First-principles data

- NbNiB (F-43m): DFT (PBE) magnetic moment 0.00 μB per atom
- D019 VCo3 (P6_3/mmc, hexagonal): DFT (PBE) magnetic moment 0.00 μB per atom
- Hg3Nb2Se4 (Imm2, orthorhombic): r2SCAN meta-GGA magnetic moment 0.01 μB per atom
- FeVO4·H2O (P-1, triclinic): DFT (PBE) magnetic moment 0.00 μB per atom
- LiNbB3 (R-3m, rhombohedral): r2SCAN meta-GGA magnetic moment 0.00 μB per atom
- Sr4Cu3GaO8 (I4/mmm): r2SCAN meta-GGA magnetic moment 0.00 μB per atom
- lithium bisulfide (LiHS) (P4_122, tetragonal): r2SCAN meta-GGA magnetic moment 0.00 μB per atom
- antifluorite disilver telluride: r2SCAN+rVV10 magnetic moment 0.00 μB per atom
- NaLiSiO3 (Cc, monoclinic): HSE06 hybrid DFT magnetic moment 0.00 μB per atom
- ThTiN3 (Pbam, orthorhombic): r2SCAN meta-GGA magnetic moment 0.00 μB per atom
- AgHgSI (I212121): r2SCAN meta-GGA magnetic moment 0.00 μB per atom
- RbTaNiAs2 (I-4m2, tetragonal): r2SCAN meta-GGA magnetic moment 0.00 μB per atom
- Y2Be2S (R-3m, rhombohedral): r2SCAN meta-GGA magnetic moment 0.00 μB per atom
- RbTlSe2 (I4/mcm): HSEsol magnetic moment 0.00 μB per atom
- YPt2Al2 (P4/nmm, tetragonal): DFT (PBE) magnetic moment 0.00 μB per atom
- RbNb2O4 (Cmc21): r2SCAN meta-GGA (remark: the magnetic order is undecided) magnetic moment 0.04 μB per atom
- Li2BeGeO4 (P21/c): r2SCAN+rVV10 magnetic moment 0.00 μB per atom
- K3Mg2PCl4 (R-3m, rhombohedral): r2SCAN+rVV10 magnetic moment 0.00 μB per atom
- (SCl3)(SO3Cl) (P3m1, trigonal): r2SCAN+D4 magnetic moment 0.00 μB per atom
- Na2PuF6 (P-3, trigonal): HSE06 hybrid DFT magnetic moment 0.44 μB per atom
- Ti3ZnC2 (P6_3/mmc, hexagonal): r2SCAN meta-GGA magnetic moment 0.00 μB per atom
- Ti2NbFe3C (I4_1/amd, tetragonal): r2SCAN meta-GGA magnetic moment 0.74 μB per atom
- EuIr2Ga2 (I4/mmm, tetragonal): r2SCAN meta-GGA magnetic moment 1.41 μB per atom
- CoBeSi (P4/nmm, tetragonal): r2SCAN meta-GGA magnetic moment 0.00 μB per atom